Q: What does DFT (r2SCAN) give for an In atom (bonded to 6 O; 4.00 Å from the defect) at an O vacancy (charge +2; the missing O was bonded to 2 In and 1 Ga; nearest metals In at 2.5 Å, In at 2.6 Å, Ga at 2.6 Å, Ga at 3.2 Å and Zn at 3.2 Å) in InGaZnO4 (amorphous, quench rate = 3 K/ps) (remark: not checked against measurements; a learned potential made the glass; without the cell's charged background, about 0.2 eV higher per unit of positive charge; with the core hole its sign may differ)?
A: The initial-state In 1s binding-energy shift (relative to its element's mean in the defect-free film) is 0.07 eV and the initial-state In 1s binding-energy shift (relative to the same atom without the defect) is 0.32 eV.

Q: What does r2SCAN+rVV10 give for HCl adsorbed on α-cristobalite SiO2(101) with 4.9 Si-CH3 per nm² (coverage 0.61 per nm², intact)?
A: The net Bader charge on the adsorbate is -0.03 e and the vacuum level shift on adsorption is 0.28 eV.

Q: What does HSE06 + Boltzmann transport with a constant mean free path give for the lanthanum iron phosphide LaFe4P12 (Im-3, No. 204) (crystal structure from r2SCAN) (remark: not checked against measurements)?
A: The transverse orbital magnetoresistance Δρ/ρ (averaged over three axes, with field times mean free path at 100 T nm) is 0.53 %, the transverse orbital magnetoresistance Δρ/ρ (averaged over three axes, with field times mean free path at 1000 T nm) is 23 %, the longitudinal orbital magnetoresistance Δρ/ρ (averaged over three axes, with field times mean free path at 100 T nm) is 0.44 % and the longitudinal orbital magnetoresistance Δρ/ρ (averaged over three axes, with field times mean free path at 1000 T nm) is 19 %.

Q: What does harmonic transition-state theory on RPBE//rev-vdW-DF2 give for RuO4* → RuO3* + O* on Ru(0001) precovered with 11.8 Si/nm² (A = 1.02 nm²) (remark: the layer has a lower arrangement that the search missed; the barrier may be too high, as the path starts above the reactants' lowest state; the saddle has no imaginary mode on a rigid slab; the surface itself rearranges; the layer rearranges into a lower form than its reference; may be too fast, as any rise to the separated fragments isn't counted)?
A: The log10 of the reaction probability per collision from the gas (300 °C) is 0.0.